DFT results

crystal  space group  system  functional  remark  result
gaseous SnCl4(NH3)  -  name: amminetetrachlorotin  binary-encounter-Bethe (BEB) theory on Hartree-Fock orbitals with an ωB97M-V threshold  not checked against measurements  total electron-impact ionization cross section at 12 eV 0.235 Å²; total electron-impact ionization cross section at 15 eV 2.23 Å²; total electron-impact ionization cross section at 20 eV 6.67 Å²; total electron-impact ionization cross section at 30 eV 12.7 Å²; total electron-impact ionization cross section at 50 eV 17.5 Å²; total electron-impact ionization cross section at 70 eV 18.3 Å²
amorphous phase of In-Ga-Zn-O with 1:3:2 cation stoichiometry  -  O atom (bonded to 2 Ga and 1 Zn; 3.42 Å from the defect) at interstitial H (charge -1; as a hydroxyl; nearest metals Zn at 2.4 Å, In at 2.7 Å, Ga at 2.7 Å, Zn at 2.7 Å and In at 2.8 Å)  HSE06 on r2SCAN geometries  such values missed their lab check; a learned potential made the glass; metals trap two of the electrons, and in HSE06 such forms are almost never as stable as charge +1; includes a lasting rearrangement of the glass  quadrupole coupling C_Q of ¹⁷O -5.61 MHz
Cu2O  Pn-3m  Zr on Cu's site, with the pure elements as reservoirs  r2SCAN with HSE06 band edges  not checked against measurements  formation energy with Fermi level in mid gap -2.03 eV; most stable charge with Fermi level in mid gap 1 e
S substitution for Si at the (112)[1-10] symmetric tilt GB in C11b-type WSi$_2$  -  A = 0.82 nm² per solute  RPBE  not checked against measurements  Rice-Wang change in the work of separation per solute atom (negative if embrittling) (solute at its most stable site on either fracture surface) -0.99 eV
hydrogen interstitial near the interface between orthorhombic Hf$_{0.5}$Zr$_{0.5}$O$_2$(100) and amorphous SiO$_2$  -  distance to interface 2 = 2.7 Å, in a-SiO$_2$, CN(O) = 1 at q = +1, CN(Si) = 1 and CN(Zr) = 1 at q = -1  TASK  one site in one model; shallow levels aren't counted; its depth differs with its charge  stable charge with the Fermi level at the VBM of orthorhombic Hf0.5Zr0.5O2 1 e; stable charge with the Fermi level at the CBM of orthorhombic Hf0.5Zr0.5O2 -1 e
RuAl  Pm-3m  free-standing 1.12 nm thick (111) film, 13 atomic layers, both faces Al-terminated, with 6.5 N atoms/nm² adsorbed in an ordered layer on the top face  RPBE on rescaled r2SCAN geometries  -  density of states at the Fermi level (per atom of the conductor) 0.854 states/(eV atom)
wurtzite GaN  P63mc  Cr on Ga's site, charge 0, spin 3/2, about C1 symmetry, nucleus: Ga with 4 N at 1.95 to 1.96 Å, 3.2 Å from the atom with the most spin, mean of 2 alike  r2SCAN on HSE06 geometries  -  quadrupole coupling eQVzz/h of ⁶⁹Ga 2.89 MHz; net spin on the atom (in its Voronoi cell) 0.010 electrons
P21/c monoclinic phase of ZrO$_2$ with Ti dopants occupying 6.25% of cation sites  -  +1% biaxial strain relative to the polar phase's (111) plane, lowest-energy orientation for this phase, one Zr$_{30}$Ti$_2$O$_{64}$ SQS cell  DFT (LDA)  not checked against measurements  energy relative to the polar Pca21 film 16.2 meV per formula unit
the reaction CF3C(O)2CHC(O)CF2O* → CF2C(O)CHC(CF3)(O)O* + O* on Cu(111)  -  -  optB88-vdW//rev-vdW-DF2  not checked against measurements  reaction energy (each species adsorbed separately) 1.17 eV
gaseous Ir(allyl)  -  name: (allyl)iridium  ωB97X-D3(BJ)  -  shortest Ir-C distance (center to ligand) 2.011 Å; longest Ir-C distance (center to ligand) 2.032 Å
an isolated pair of neutral W and Au atoms  -  lowest electronic state found, relative to the separate atoms  scalar-relativistic Hartree-Fock  not checked against measurements; lacks spin-orbit coupling, which matters here  interaction energy (1.1 Å apart) 195.8 eV; interaction energy (1.2 Å apart) 124.1 eV; interaction energy (1.3 Å apart) 80.05 eV; interaction energy (1.4 Å apart) 52.57 eV; interaction energy (1.5 Å apart) 35.04 eV; interaction energy (1.6 Å apart) 23.45 eV
gas-phase reaction MgCp2 + HF → MgCpF + CpH  -  -  transition-state theory on r2SCAN-D4//PBE0-D3(BJ)  not checked against measurements; the saddle lies below the separated products; the reactants first form a complex; the barrier from the reactants' complex may be much higher  log10 of the rate per molecule in s⁻¹ under 100 Pa of the co-reactant (400 °C) 6.6
non-crystalline In-Zn oxide of metal composition In:Zn = 1:3  -  O atom (bonded to 1 In and 3 Zn; 3.30 Å from the defect) at an O vacancy (charge +2; the missing O was bonded to 3 In and 1 Zn; nearest metals Zn at 1.7 Å, In at 2.6 Å, In at 2.7 Å, In at 2.8 Å and Zn at 3.2 Å)  HSE06 on r2SCAN geometries  such values missed their lab check; a learned potential made the glass; includes a lasting rearrangement of the glass  quadrupole coupling C_Q of ¹⁷O -2.28 MHz
the transition state for diffusion of O into the Pt(111) surface  -  2.1 O atoms/nm², between its most stable site on the surface and that up to 2.15 Å deep  rev-vdW-DF2  -  largest displacement of a host atom 0.91 Å; strain energy of the host lattice 1.62 eV
SiO2 on Si(110)  -  Si dangling bond (backed by three Si, a centre of the Pb family) near the interface, 0.7 Å into the Si from interface 2, total charge 0, reaction: Si• + HF → Si-F + H  LC-ωPBE  one path at one site in one model; the released atom ends up bonded, not free; an end point may not be fully relaxed; not checked against measurements  energy of the final state relative to the neutral dangling bond alone and HF in the gas 0.22 eV; reaction energy from separated reactants to separated products 0.46 eV
reaction Rh(EtCp)* → Rh(cyclo[C(CHCH3)CHCHCHCH])* + H* on Rh(111) precovered with 4.0 N per nm²  -  cell cross-section 1.01 nm^2  RPBE//rev-vdW-DF2  -  activation barrier from the adsorbed reactant 1.42 eV; reverse activation barrier from the separately adsorbed products 0.61 eV